DFT results

- hafnium zirconate (P-1, no. 2), Gd dopant on a Hf site (GdHf), atomically ordered alloy: DD-RSH-CAM (remark: this method missed its lab check; 4f levels left out) charge-state transition level (+/-) referenced to the VBM 1.54 eV, charge-state transition level (+/-) under the CBM 4.98 eV
- solid C6H17BClN (SMILES CC[N+]([BH2-]Cl)(CC)CC), molecular solid, space group P21, 2 formula units in the primitive cell: PBE0-D4//rev-vdW-DF2 (remark: the same calculation in rev-vdW-DF2 missed its lab check on differences between like compounds; melting and decomposition are ignored) log₁₀[p$_{vap}$(25 °C)/Pa] 1.4, log₁₀[p$_{vap}$(50 °C)/Pa] 2.5, log₁₀[p$_{vap}$(100 °C)/Pa] 4.3, log₁₀[p$_{vap}$(150 °C)/Pa] 5.6, temperature at which the vapour pressure of the solid reaches 1 Torr 314 K
- uptake of one H$_{3}$PO$_{4}$ by [Ta(HPO$_{4}$)(OH)$_{4}$(H$_{2}$O)]⁻ in water, releasing 2 H$_{2}$O and forming [Ta(HPO$_{4}$)(H$_{2}$PO$_{4}$)(OH)$_{3}$]⁻, ligand, in any protonation state: phosphate: r2SCAN-D4/SMD//B3LYP-D4 with 12 explicit outer waters (remark: not checked against measurements, and ωB97M-V/SMD's mean absolute error on binding constants is 2.5 log units) log K$_{eq}$ at 25 °C 3.7
- YCl(NiPr$_{2}$)⁻/YCl$_{2}$(NiPr$_{2}$) DEA channel (gas phase, Cl atom loss with anion rearrangement): B2GP-PLYP-D3(BJ)//ωB97X-D3(BJ) (remark: not checked against measurements) thermochemical threshold at 0 K 4.56 eV
- zinc-blende ZnS (F-43m, no. 216), As dopant on a Zn site (AsZn): DD-RSH-CAM zero-phonon energy for hole capture at a centre of charge 0 2.43 eV, reorganization energy for hole capture by the q = 0 defect 0.91 eV, average phonon energy ⟨ħω⟩ for hole trapping at a defect of charge 0 21 meV, Huang–Rhys factor S (lower bound, hole capture, q = 0) 44.2, classical barrier height E$_{b}$ for nonradiative h⁺ capture at q = 0 0.63 eV, photoluminescence peak energy for radiative recombination of a valence-band hole with the defect in charge state 0 1.52 eV
- low-density a-InGaZnO$_{4}$ (ρ = 5.24 g/cm³), H atom (neighbours Zn at 1.71 Å (which has 3 O), Zn at 1.73 Å (4 O); nearest O at 2.89 and 2.97 Å) at an O vacancy holding one H (charge 0; as H on metal; the missing O was bonded to 2 In and 2 Zn; nearest metals Zn at 1.8 Å, Zn at 2.0 Å, Ga at 3.3 Å, In at 3.3 Å and In at 3.4 Å): r2SCAN (remark: a learned potential made the glass; it may ionize in a larger cell; this form is never the stable one in HSE06) N$_{s}$↑ − N$_{s}$↓ in the atom's PAW sphere 0.004 electrons
- Ga-Zn-O in the amorphous phase (Ga:Zn at. ratio 5:1), O atom (bonded to 2 Ga and 1 Zn at 1.81 to 2.09 Å), pristine, quenched model 8: r2SCAN with semicore states (remark: such values missed their lab check; a learned potential made the glass) ¹⁷O NMR quadrupolar coupling parameter C_Q 5.24 MHz
- elementary step Al(CH$_{3}$)$_{2}$F* + * → Al(CH$_{3}$)F* + CH$_{3}$* on Pt(111): harmonic transition-state theory on r2SCAN+rVV10//rev-vdW-DF2 (remark: the same calculation in rev-vdW-DF2 missed its lab check on barriers; a bond is so stretched that an adsorbate may be little more than its pieces; further bonds break past the saddle) decadic logarithm of the forward rate coefficient in s⁻¹ at 200 °C 11.6, decadic logarithm of the forward rate coefficient in s⁻¹ at 300 °C 11.8, decadic logarithm of the forward rate coefficient in s⁻¹ at 400 °C 11.9, log10(k$_{rev}$/s⁻¹) at 300 °C, per site at unit coverages 7.3